[PBEsol] Sr2Cu (space group I4/mcm), Ni substituting for Cu, 1 in 8: electronic density of states near the Fermi level (within about 0.4 eV) = 0.810 states/eV per atom
[PBEsol] Ir2AuZn3 (space group P4/mmm, tetragonal), In(Zn) (next to 4 Au, 4 Ir and 6 Zn), substitution level 1/12: electronic density of states near the Fermi level (within about 0.4 eV) = 0.315 states/eV per atom
[PBEsol] Sr3Cu2Ge3 (space group Cmcm, orthorhombic), Ge(i)^0, periodic cell with 32 atoms (remark: doubtful: it relaxed to a cell whose proportions differ from the given one's by over 8%): electronic density of states near the Fermi level (within about 0.4 eV) = 0.497 states/eV per atom
[SG4] Sc6As3PS2 (space group C2/m, monoclinic), P(As)^0 (site 1 of 2), periodic cell with 36 atoms: electronic density of states near the Fermi level (within about 0.4 eV) = 0.306 states/eV per atom
[PBEsol] La4SbTe7 (space group P-4m2, tetragonal), v(La)^0 (next to 9 Te), periodic cell with 24 atoms (remark: doubtful): electronic density of states near the Fermi level (within about 0.4 eV) = 0.380 states/eV per atom
[LDA] Pt5AgSi (space group P4/mmm, tetragonal), H(i)^0, periodic cell with 28 atoms: electronic density of states near the Fermi level (within about 0.4 eV) = 0.690 states/eV per atom
[PBEsol] L12 Ni3Sn (space group Pm-3m, cubic), Ca(Ni), x_Ca = 16.7%: electronic density of states near the Fermi level (within about 0.4 eV) = 0.777 states/eV per atom
[r²SCAN] YCu3Al2 (space group Cmmm), Lu substituting for Y, 1 in 6: electronic density of states near the Fermi level (within about 0.4 eV) = 0.370 states/eV per atom